First-principles data

| Crystal | Space group | System | Theory | Result | expt. |
|---|---|---|---|---|---|
| Mn2WSi | Fm-3m, No. 225 | H(i) | r2SCAN | binding energy of one added H atom -1.26 eV; volume that one added H atom takes up 2.4 Å³; change of the cell's net moment with one H atom added 0.00 μB | - |
| InAlS3 | P6_1, No. 169 | Be(Al) | the study of a defect (r2SCAN, against HSE06's band edges, with one trapped carrier's self-interaction removed) | defect's formation energy in mid-gap, under the growth that favours it 0.56 eV | - |
| Ni2Pt | I4/mmm, No. 139 | - | r2SCAN | bulk modulus 230 GPa | - |
| Ca3SiO | P6_3/mmc, No. 194 | - | r2SCAN+rVV10 | energy of formation -1.40 eV per atom | - |
| wurtzite LiF | P63mc | - | r2SCAN | bulk modulus 58 GPa | LiF (Fm-3m): bulk modulus 70 GPa (300 K) |
| Ca2BiI | Fd-3m, No. 227 | - | r2SCAN+rVV10 | energy of formation -1.36 eV per atom | - |
| CsNd2CuSe4 | Cmcm, No. 63 | - | HSE06 | density 5.66 g/cm³; energy above competing phases -18 meV/atom | - |
| Tb3Ni4P4 | Immm | (107) surface, no spin | r2SCAN | surface energy 1.36 J/m² | - |
| RbAgMgSnO4 | P21/c | - | r2SCAN | bulk modulus 108 GPa | - |
| CuAu5In(102) | P2_1/m, No. 11 | - | r2SCAN | work function 4.83 eV | - |
| W3Ni4Pt2 | C2/m, No. 12 | - | r2SCAN | density 16.41 g/cm³; energy above competing phases 20 meV/atom; cohesive energy 6.14 eV/atom; states at Fermi level 0.55 per eV per atom | - |
| Hg2CdBe3Te6 | C2, No. 5 | - | r2SCAN+rVV10 | net moment 0.00 μB per atom | - |